Calculations on C4H4N6S2 (space group C2/c) with r²SCAN+D3(BJ) (remark: doubtful: two programs disagree under rVV10) yield a CBM effective mass of 6.59 m_e.
Calculations on Mg5FeS6 (space group C2/m) with PBEsol yield a density of electronic states g(E) within roughly 0.4 eV on either side of the Fermi level of 0.305 states/eV per atom, a spin polarization ratio near the Fermi energy of -98.54 % and a max. atomic spin moment ms of 3.257 Bohr magnetons.